{"compound": "Hf₂ZrSTe₃Se₂", "space_group": "Cm", "method": "optB88-vdW", "remark": "doubtful: it includes the strain energy of another functional's geometry", "formation energy [eV/atom]": -1.24}
{"compound": "LiB₂C₄", "space_group": "Amm2", "method": "DFT (PBEsol)", "density of states within about 0.4 eV of the Fermi level [states/eV per atom]": 0.212}
{"compound": "CdPdO₂", "space_group": "Pmna", "method": "DFT (PBE)", "formation energy [eV/atom]": -0.70}
{"compound": "CoCu", "space_group": "C2/m", "system": "(100) surface, 16.2 Å film", "method": "r2SCAN meta-GGA", "density of states within about 0.2 eV of the Fermi level [states/eV per atom]": 0.598, "spin polarisation near the Fermi level [%]": -51.23, "largest spin moment on one atom [μB]": 1.893}